| formula | system | functional | remark | result |
|---|---|---|---|---|
| CsCl-type RuAl Σ3 (112)[1-10] symmetric tilt boundary with Mo replacing Al | GB solute coverage = 1.15 atoms nm⁻² | LAK + Landauer transport | the same calculation in r2SCAN missed its lab check on pure metals' clean boundaries; may not be converged | specific resistance added to the clean boundary's 0.056 fΩ m²; specific resistance 0.753 fΩ m²; mean electron reflection probability 50.7 %; Landauer conductance per area 0.6729 ×10¹⁵ S/m² |
| Al at the Σ9 (114)[1-10] symmetric tilt grain boundary in bcc Mo | substitutional at Mo site, 2.37 solute atoms/nm² | PBEsol + Landauer transport | the same calculation in r2SCAN missed its lab check on pure metals' clean boundaries; may not be converged | specific resistance added to the clean boundary's 0.008 fΩ m²; specific resistance 0.847 fΩ m²; mean electron reflection probability 51.8 %; Landauer conductance per area 0.6112 ×10¹⁵ S/m² |
| F at the asymmetric 52.2° grain boundary (3 -4 0)/(2 -11 10) (Σ75) in fcc Rh | lowest-energy structure located, 3.69 solutes per nm² | r2SCAN + Landauer transport | this method missed its lab check on pure metals' clean boundaries; the solute changed the boundary's structure | specific resistance added to the clean boundary's 0.133 fΩ m²; specific resistance 0.547 fΩ m²; mean electron reflection probability (incident from the (3 -4 0) grain) 56.2 %; mean electron reflection probability (incident from the (2 -11 10) grain) 55.8 %; Landauer conductance per area 1.024 ×10¹⁵ S/m² |
| interstitial F at the Σ3 (112)[1-10] symmetric tilt grain boundary in fluorite CoSi2 | GB solute coverage = 0.96 atoms nm⁻² | LAK + Landauer transport | the same calculation in r2SCAN missed its lab check on pure metals' clean boundaries; may not be converged | specific resistance added to the clean boundary's 0.11 fΩ m²; specific resistance 1.91 fΩ m²; mean electron reflection probability 60.7 %; Landauer conductance per area 0.3171 ×10¹⁵ S/m² |
| Ag impurity at the fcc Cu Σ9 (221)[1-10] symmetric tilt GB | substitutional at Cu site, 5.21 solute atoms/nm² | PBEsol + Landauer transport | the same calculation in r2SCAN missed its lab check on pure metals' clean boundaries; the solute changed the boundary's structure | specific resistance added to the clean boundary's -0.028 fΩ m²; specific resistance 0.217 fΩ m²; mean electron reflection probability 19.9 %; Landauer conductance per area 0.9130 ×10¹⁵ S/m² |
| P at the Σ3 (112)[1-10] symmetric tilt grain boundary in fcc Ir | interstitial, 2.76 solute atoms per nm² | LAK + Landauer transport | the same calculation in r2SCAN missed its lab check on pure metals' clean boundaries; may not be converged | specific resistance added to the clean boundary's -0.121 fΩ m²; specific resistance 0.482 fΩ m²; mean electron reflection probability 48.7 %; Landauer conductance per area 1.009 ×10¹⁵ S/m² |
| interstitial C at the Σ9 (221)[1-10] symmetric tilt grain boundary in CsCl-type NiAl | 4.06 solute atoms per nm² | PBEsol + Landauer transport | the same calculation in r2SCAN missed its lab check on pure metals' clean boundaries; a lower structure may exist; may not be converged | specific resistance added to the clean boundary's 0.12 fΩ m²; specific resistance 1.18 fΩ m²; mean electron reflection probability 55.7 %; Landauer conductance per area 0.4711 ×10¹⁵ S/m² |
| interstitial O at the asymmetric 86° grain boundary (8 -9 1 5)/(4 -3 -1 -15) in hcp Ru | site ranked 42 of 143 from the most stable by a learned potential, 0.97 solute atoms per nm² | r2SCAN + Landauer transport | this method missed its lab check on pure metals' clean boundaries | specific resistance added to the clean boundary's 0.030 fΩ m²; specific resistance 0.844 fΩ m²; mean electron reflection probability (incident from the (8 -9 1 5) grain) 55.2 %; mean electron reflection probability (incident from the (4 -3 -1 -15) grain) 60.9 %; Landauer conductance per area 0.6881 ×10¹⁵ S/m² |
| MnP-type NiSi (110) twin boundary with Zn in place of Si | GB solute coverage = 1.47 atoms nm⁻² | r2SCAN + Landauer transport | this method missed its lab check on pure metals' clean boundaries; may not be converged | specific resistance added to the clean boundary's 0.050 fΩ m²; specific resistance 1.22 fΩ m²; mean electron reflection probability 42.4 %; Landauer conductance per area 0.3485 ×10¹⁵ S/m² |
| O at the symmetric Σ3 (111)[1-10] tilt GB in body-centered cubic W | interstitial segregant, 5.75 atoms/nm² of boundary | PBEsol + Landauer transport | the same calculation in r2SCAN missed its lab check on pure metals' clean boundaries; the functionals differ widely on the added resistance; may not be converged | specific resistance added to the clean boundary's -0.19 fΩ m²; specific resistance 1.22 fΩ m²; mean electron reflection probability 53.2 %; Landauer conductance per area 0.4352 ×10¹⁵ S/m² |
| N_i at the Σ5(310)[001] STGB in L1_2 Al3Sc | GB solute coverage = 1.89 atoms nm⁻² | LAK + Landauer transport | the same calculation in r2SCAN missed its lab check on pure metals' clean boundaries; may not be converged | specific resistance added to the clean boundary's 0.46 fΩ m²; specific resistance 2.27 fΩ m²; mean electron reflection probability 56.7 %; Landauer conductance per area 0.2495 ×10¹⁵ S/m² |
| P substituting for Cu at the (211) twin boundary in θ-CuAl2 | 2.71 solute atoms per nm² | LAK + Landauer transport | the same calculation in r2SCAN missed its lab check on pure metals' clean boundaries; may include another fault beside the boundary; may not be converged | specific resistance added to the clean boundary's 0.111 fΩ m²; specific resistance 1.06 fΩ m²; mean electron reflection probability 49.7 %; Landauer conductance per area 0.4691 ×10¹⁵ S/m² |
| interstitial H at the (112)[1-10] symmetric tilt grain boundary in C11b MoSi2 | 4.89 solute atoms per nm² | PBEsol + Landauer transport | the same calculation in r2SCAN missed its lab check on pure metals' clean boundaries; the functionals differ widely on the added resistance; may not be converged; sensitive to the cell, as the crystal has few channels | specific resistance added to the clean boundary's -3.3 fΩ m²; specific resistance 10.4 fΩ m²; mean electron reflection probability 60.2 %; Landauer conductance per area 0.05757 ×10¹⁵ S/m² |